Simulation summary

| crystal | symmetry | method | remark | result |
|---|---|---|---|---|
| tetragonal Hg1 Mg1 P4 Si2 | No. 82 | ensemble Monte Carlo (on r2SCAN's valleys corrected by HSE06) | with couplings borrowed from higher states | electron drift velocity reduction from E_peak to 2E_peak 12 %; maximum electron drift velocity 1.09 10⁷ cm/s; E-field to attain 90% of max. electron velocity 38 kV/cm; Monte Carlo electron mobility along the field 480 cm² V⁻¹ s⁻¹; electron ⟨E⟩ at 100 kV/cm 0.232 eV; mean electron velocity over the first 50 nm of travel (E = 100 kV/cm) 1.31 10⁷ cm/s |
| tetragonal Ag2 Be1 Ge1 S4 | No. 82 | ensemble Monte Carlo (on r2SCAN's valleys corrected by HSE06) | - | electron drift velocity reduction from E_peak to 2E_peak 18 %; maximum electron drift velocity 1.347 10⁷ cm/s; E-field to attain 90% of max. electron velocity 43 kV/cm; Monte Carlo electron mobility along the field 460 cm² V⁻¹ s⁻¹; electron ⟨E⟩ at 100 kV/cm 0.214 eV; mean electron velocity over the first 50 nm of travel (E = 100 kV/cm) 1.54 10⁷ cm/s |
| zinc blende gallium(III) phosphide | No. 216 | ensemble Monte Carlo (on r2SCAN's valleys corrected by HSE06) | - | electron drift velocity reduction from E_peak to 2E_peak 13 %; maximum electron drift velocity 0.97 10⁷ cm/s; E-field to attain 90% of max. electron velocity 64 kV/cm; Monte Carlo electron mobility along the field 300 cm² V⁻¹ s⁻¹; electron ⟨E⟩ at 100 kV/cm 0.170 eV; mean electron velocity over the first 50 nm of travel (E = 100 kV/cm) 1.06 10⁷ cm/s |
| GaSiTe | R-3m | ensemble Monte Carlo (on r2SCAN's valleys corrected by HSE06) | with couplings borrowed from higher states | electron drift velocity reduction from E_peak to 2E_peak 6 %; maximum electron drift velocity 0.63 10⁷ cm/s; E-field to attain 90% of max. electron velocity 30 kV/cm; Monte Carlo electron mobility along the field 360 cm² V⁻¹ s⁻¹; electron ⟨E⟩ at 20 kV/cm 0.061 eV; mean electron velocity over the first 50 nm of travel (E = 20 kV/cm) 0.46 10⁷ cm/s |
| α-tin(II) selenide | - | ensemble Monte Carlo (on r2SCAN's valleys corrected by HSE06) | with couplings borrowed from higher states | electron drift velocity reduction from E_peak to 2E_peak 13 %; maximum electron drift velocity 0.60 10⁷ cm/s; E-field to attain 90% of max. electron velocity 45 kV/cm; Monte Carlo electron mobility along the field 150 cm² V⁻¹ s⁻¹; electron ⟨E⟩ at 100 kV/cm 0.471 eV; mean electron velocity over the first 50 nm of travel (E = 100 kV/cm) 0.97 10⁷ cm/s |
| monoclinic Ag2 Hg1 S1 Se3 Si1 | No. 8 | ensemble Monte Carlo (on r2SCAN's valleys corrected by HSE06) | with imaginary phonons left out | electron drift velocity reduction from E_peak to 2E_peak 20 %; maximum electron drift velocity 1.191 10⁷ cm/s; E-field to attain 90% of max. electron velocity 25 kV/cm; Monte Carlo electron mobility along the field 510 cm² V⁻¹ s⁻¹; electron ⟨E⟩ at 100 kV/cm 0.501 eV; mean electron velocity over the first 50 nm of travel (E = 100 kV/cm) 2.24 10⁷ cm/s |
| MgGeP2 | I-42d | ensemble Monte Carlo (on r2SCAN's valleys corrected by HSE06) | - | electron drift velocity reduction from E_peak to 2E_peak 15 %; maximum electron drift velocity 0.86 10⁷ cm/s; E-field to attain 90% of max. electron velocity 65 kV/cm; Monte Carlo electron mobility along the field 240 cm² V⁻¹ s⁻¹; electron ⟨E⟩ at 100 kV/cm 0.126 eV; mean electron velocity over the first 50 nm of travel (E = 100 kV/cm) 0.90 10⁷ cm/s |
| monoclinic digallium triselenide | - | ensemble Monte Carlo (on r2SCAN's valleys corrected by HSE06) | - | electron drift velocity reduction from E_peak to 2E_peak 15 %; maximum electron drift velocity 1.24 10⁷ cm/s; E-field to attain 90% of max. electron velocity 23 kV/cm; Monte Carlo electron mobility along the field 580 cm² V⁻¹ s⁻¹; electron ⟨E⟩ at 100 kV/cm 0.447 eV; mean electron velocity over the first 50 nm of travel (E = 100 kV/cm) 2.31 10⁷ cm/s |